Simulation summary

DFT (r2SCAN) predicts that Ca<sub>2</sub>ZnAl<sub>3</sub> (Cm) has an average partial charge on calcium by Bader partitioning of 1.32 e, an average partial charge on zinc by Bader partitioning of -1.21 e and an average partial charge on aluminum by Bader partitioning of -0.48 e. DFT (r2SCAN) gives tetragonal ordered CuTe₀.₂₅Se₀.₂₅S₀.₅ (I4̄) a DOS(E<sub>F</sub>) (with SOC) of 0.70 per eV per atom. DFT (r2SCAN) predicts that ScCoGa<sub>3</sub> (Pm-3m) (remark: metallic, and in good metals electrons carry most of the heat) has a bulk modulus divided by modulus of rigidity of 1.69, a longitudinal acoustic velocity of 5.26 km/s, a sound velocity v<sub>T</sub> (shear mode) of 3.02 km/s, an average sound velocity of 3.36 km/s, a Debye temperature (Θ<sub>D</sub>) of 405 K and a minimal lattice thermal conductivity (k<sub>min</sub>) of 1.0 W m⁻¹ K⁻¹. DFT (r2SCAN) predicts that Ti<sub>3</sub>PdIn<sub>4</sub> (P4/mmm) has a Pd–In nearest-neighbor distance of 2.83 angstrom and a Ti–In nearest-neighbor distance of 2.97 angstrom. DFT (r2SCAN) predicts that Ca<sub>2</sub>Pt<sub>3</sub>InAl<sub>4</sub> (P-4m2) has an average partial charge on calcium by Bader partitioning of 1.43 e, an average partial charge on platinum by Bader partitioning of -2.93 e, an average partial charge on indium by Bader partitioning of -0.61 e and an average partial charge on aluminum by Bader partitioning of 1.64 e. DFT (r2SCAN) predicts that LaCo<sub>6</sub>Sn<sub>4</sub> (P-6m2) has an electronic density of states at the Fermi level N(E<sub>F</sub>) of 0.35 per eV per atom. hybrid DFT (HSE06) gives Na<sub>3</sub>CePu<sub>2</sub>Se<sub>6</sub> (C2/m) a calculated bandgap of 2.43 eV. r²SCAN+rVV10 predicts that Ba<sub>2</sub>AgAuAs<sub>2</sub> (P-6m2) has a formation energy per atom of -1.01 eV/atom. r²SCAN+U predicts that LiCrMo<sub>2</sub>O<sub>8</sub> (P-1) has an average partial charge on lithium by Bader partitioning of 0.92 e, an average partial charge on chromium by Bader partitioning of 1.96 e, an average partial charge on molybdenum by Bader partitioning of 2.80 e and an average partial charge on oxygen by Bader partitioning of -1.06 e. DFT (r2SCAN) predicts that Sc3Ru2Rh (P4/mmm) has a plasma energy ħω_p of 6.10 eV, an RMS Fermi velocity of 6.64 ×10⁵ m/s, a ρλ of 9.36 ×10⁻¹⁶ Ω m², a ħω_p,min of 5.92 eV, a highest plasma frequency ω<sub>p</sub> in any direction of 6.19 eV and a best-axis ρλ of 8.93 ×10⁻¹⁶ Ω m². r²SCAN+rVV10 gives Ca<sub>2</sub>YMgTe<sub>4</sub> (P2/m) a hyperbolic spectral bandwidth Δ(ħω) of 0.00 eV and an average interband ε₂ between 800 and 2500 nm of 2.8. DFT (r2SCAN) predicts that Zr4PtZn (I422) has a number of electrons in occupied 4d states per Zr atom of 3.1, a mean energy of the filled zirconium 4d states measured from the Fermi level of -1.39 eV, a number of electrons in occupied 5d states per Pt atom of 8.9, a mean energy of the filled platinum 5d states measured from the Fermi level of -4.21 eV, a number of electrons in occupied 3d states per Zn atom of 9.9 and a mean energy of the filled zinc 3d states measured from the Fermi level of -7.32 eV. DFT (r2SCAN) gives Ti<sub>4</sub>ZnGa<sub>3</sub> (Fmmm) an average partial charge on titanium by Bader partitioning of 0.96 e, an average partial charge on zinc by Bader partitioning of -0.83 e and an average partial charge on gallium by Bader partitioning of -1.01 e. DFT (r2SCAN) predicts that V2WRu (Fm-3m) has a lightness in the CIE L*a*b* color space of 83, an a* of 0.00, a b* value of -1 and a C*<sub>ab</sub> of 1. DFT (r2SCAN) predicts that MgZr<sub>6</sub>Zn<sub>5</sub> (Immm) has a Zr–Zn nearest-neighbor distance of 2.85 angstrom and a Mg–Zr nearest-neighbor distance of 2.94 angstrom. DFT (r2SCAN) predicts that YMgSe<sub>2</sub> (R3m) has a V/N of 22.6 Å3/atom. DFT (r2SCAN) gives Ca2Os2O7 (C2) a bandgap pressure coefficient α<sub>P</sub> of -5.0 meV/GPa, a calculated volume deformation potential of the band gap a<sub>V</sub> of 0.83 eV, a calculated slope of the minimum direct gap vs. ln(V/V<sub>0</sub>) of 0.61 eV, a slope of ln(magnetic moment) vs. ln(volume) of 0.11 and a bulk modulus of elasticity of 165 GPa. DFT (r2SCAN) gives Y<sub>5</sub>Ni<sub>2</sub>Ge (I4/mcm) a number of electrons in occupied 4d states per Y atom of 2.1, a mean energy of the filled yttrium 4d states measured from the Fermi level of -1.67 eV, a number of electrons in occupied 3d states per Ni atom of 8.9, a mean energy of the filled nickel 3d states measured from the Fermi level of -1.94 eV, a number of electrons in occupied 4s states per Ge atom of 1.4 and a mean energy of the filled germanium 4s states measured from the Fermi level of -8.37 eV. r²SCAN+U+rVV10 predicts that NiOCl (Pmmn) has a magnetic moment of 0.33 Bohr magnetons per atom. r²SCAN+rVV10 predicts that Pt<sub>2</sub>SnBi<sub>3</sub> (Pm) has a Pt–Sn nearest-neighbor distance of 2.67 angstrom and a Pt–Bi nearest-neighbor distance of 2.73 angstrom. DFT (r2SCAN) predicts that Hf6PtSb2 (P-62m) has a V/N of 21.2 Å3/atom. r²SCAN+rVV10 gives K2TiOSe2 (C2/m) an absolute value of the nuclear quadrupole coupling constant of oxygen of 0.555 MHz and a position of the highest-frequency peak in the oxygen NQR spectrum of 0.152 MHz. DFT (r2SCAN) predicts that Cs<sub>2</sub>Ga<sub>2</sub>Sb<sub>2</sub>O<sub>7</sub> (P-3m1) has an energy separation between the two highest valence bands of 0.00 eV. r²SCAN+U gives CaLaCrTaO<sub>6</sub> (Pc) an absolute local spin moment on Cr including SOC of 3.05 Bohr magnetons. DFT (r2SCAN) predicts that Ti<sub>3</sub>Pd<sub>4</sub>Zn<sub>4</sub> (Immm) has a plasma energy ħω_p of 2.93 eV, an RMS Fermi velocity of 4.89 ×10⁵ m/s, a ρλ of 30.7 ×10⁻¹⁶ Ω m², a ħω_p,min of 0.83 eV, a highest plasma frequency ω<sub>p</sub> in any direction of 3.62 eV and a best-axis ρλ of 21.2 ×10⁻¹⁶ Ω m². DFT (r2SCAN) gives Hf<sub>2</sub>CrMn<sub>3</sub> (R-3m) a DOS(E<sub>F</sub>) (with SOC) of 0.57 per eV per atom and a spin-orbit-corrected cohesive energy E<sub>coh</sub> of 4.35 eV/atom. r²SCAN+U gives La<sub>2</sub>NiMnO<sub>6</sub> (Fm-3m) a formation energy per atom of -2.81 eV/atom. r²SCAN+rVV10 predicts that (NH<sub>4</sub>)<sub>2</sub>SnCl<sub>6</sub> (Fm-3m) has a chlorine electric field gradient (V<sub>zz</sub>) of 15.5 ×10²¹ V/m², a Cl-site field-gradient asymmetry parameter of 0.00, an absolute value of the nuclear quadrupole coupling constant of chlorine of 30.7 MHz and a position of the highest-frequency peak in the chlorine NQR spectrum of 15.4 MHz. DFT (r2SCAN) gives Ca<sub>3</sub>Cu<sub>6</sub>Sn<sub>5</sub> (Immm) a plasma energy ħω_p of 3.99 eV, an RMS Fermi velocity of 5.65 ×10⁵ m/s, a ρλ of 19.5 ×10⁻¹⁶ Ω m², a ħω_p,min of 3.31 eV, a highest plasma frequency ω<sub>p</sub> in any direction of 4.52 eV and a best-axis ρλ of 17.5 ×10⁻¹⁶ Ω m². r²SCAN+U predicts that ZnMnSi<sub>2</sub>O<sub>6</sub> (C2/c) has an energy offset ΔE to the next same-spin valence band of 0.02 eV. DFT (r2SCAN) predicts that RbBeF<sub>3</sub> (P2<sub>1</sub>2<sub>1</sub>2<sub>1</sub>) has a ρ<sub>calc</sub> of 3.11 g/cm³. DFT (r2SCAN) predicts that Mg<sub>3</sub>Au<sub>2</sub>Sn (P4/mmm) has a bulk elastic modulus of 70 GPa.